Simulation summary

According to r2SCAN+SOC, Ba₂SrAu [#38] has a calculated energy band gap of 0.00 eV.

According to hybrid DFT (HSE06), ordered Si₀.₅Ge₀.₅O₂ [#9] has a calculated energy band gap of 6.64 eV.

According to PBEsol+DMFT, TiP [#225] has a largest paramagnetic-state d-shell local moment at long times of 0.141 μB, a largest instantaneous d-shell moment m_inst of 1.607 μB and a mass enhancement factor of 1.179.

According to r2SCAN+rVV10, VFe₄Pd [#216] (with the lattice vectors of NbFe₄Pd) (remark: doubtful) has a total magnetic moment per atom of 1.36 μ_B/atom.

According to DFT-PBEsol, Pb₄CdS₃Se₂ [#107] (remark: doubtful: the gap is so narrow that the bands may be crossed or inverted) has a calculated energy band gap of 0.09 eV.

According to hybrid DFT (HSE06), MoPtAl₂ [#123] (with the lattice vectors of MoCuAl₂) has a calculated energy band gap of 0.00 eV.

At the PET-OMAD-S (machine-learned potential) level, Ba₂PCl [#166] shows an elastic stiffness constant C44 of 17.57 GPa, a ν (Hill average) of 0.272, a polycrystalline P-wave velocity of 3.485 km s⁻¹, a speed of sound (shear waves, polycrystal) of 1.950 km s⁻¹ and a Debye temperature (elastic) of 199.2 K.

According to DFT (r2SCAN), Cd₅Sn₃Se₈ [#166] (+1.5% equibiaxial strain in (0001)) has a mean density of states in a window of roughly ±0.4 eV centred on E_F of 0.137 states/eV per atom, an elastic strain energy of 3.186 meV per atom and a mean in-plane stress σ_∥ (positive = tensile) of 1.373 GPa.

According to DFT (LDA), ScAgCr₂O₈ [#119] (at a pressure of 7.5 GPa) has a calculated direct gap E_g,dir of 0.394 eV.

At the DFT-PBEsol level, LiNi [#166] (with the lattice vectors of MgNi) shows an in-plane ρ_0 × λ (⊥ c) of 10.57 10⁻¹⁶ Ω m² and a ρλ figure of merit for c-axis transport of 170.1 10⁻¹⁶ Ω m².

According to DFT-PBEsol, ordered Sc₀.₅Al₀.₅N [#156] (+1% equibiaxial strain in (112̄0)) has an average volume per atom of 12.4 Å³/atom.

According to AFQMC, CsMgH₂F [#123] has an energy of cohesion of 2.945 eV per atom.

At the vdW-DF3-opt2 level, BaGeSi [#187] shows an average volume per atom of 26.6 Å³/atom.

According to DFT-PBEsol, ZnAl₄As₄S [#160] has a min. optical phonon freq. at Γ (imag. as negative) of 49.49 1/cm, a mean high-frequency relative permittivity of 8.849 and a n_∞ (orientational average) of 2.975.

At the DFT (r2SCAN) level, Nb₄Ni [#69] (at a pressure of 4 GPa) shows a mean density of states in a window of roughly ±0.2 eV centred on E_F of 0.947 states/eV per atom.

According to DFT-PBEsol, ordered Rb₀.₅K₀.₅PF₄ [#5] (remark: without LO-TO splitting) has a highest optical phonon frequency at Γ of 768 1/cm.

According to DFT-PBEsol, LuGeNO₂ [#74] has an electron effective mass of 0.78 m_e.

At the hybrid DFT (HSE06) level, r-BS [#166] shows a calculated direct gap E_g,dir of 4.313 eV.

According to DFT (LDA), NbRuNiAl [I-4m2] has a mean density of states in a window of roughly ±0.2 eV centred on E_F of 0.692 states/eV per atom and an average electron speed at the Fermi level of 2.382 10⁵ m/s.

At the PET-MAD-S 1.6+D3(BJ) (machine-learned potential) level, I₄Br₃F [#44] shows a bulk modulus K of 9 GPa.

According to DFT (r2SCAN), CaCdF4 [P4/mmm] has a highest Γ-point phonon frequency of the simulation cell of 404.1 1/cm and a mixing enthalpy with respect to Fm3̄m CaF₂ and Fm3̄m CdF₂ of 2.406 meV per atom.

According to DFT (LDA), SrCdSn₂O₆ [#146] has an electron effective mass of 0.25 m_e.

At the HSE03 level, thortveitite-type In₂Si₂O₇ shows a calculated energy band gap of 4.43 eV.

At the DFT-PBEsol level, CoNi₃V₂Si₆ [#42] shows a mean density of states in a window of roughly ±0.4 eV centred on E_F of 0.554 states/eV per atom, a G_VRH of 79.06 GPa, a VRH Young's modulus of 206.8 GPa, a highest Γ-point phonon frequency of the simulation cell of 400.0 1/cm, a mixing enthalpy with respect to P4̄m2 Co₂VSi₃ and P4̄m2 Ni₂VSi₃ of -19.10 meV per atom and a ν (Hill average) of 0.308.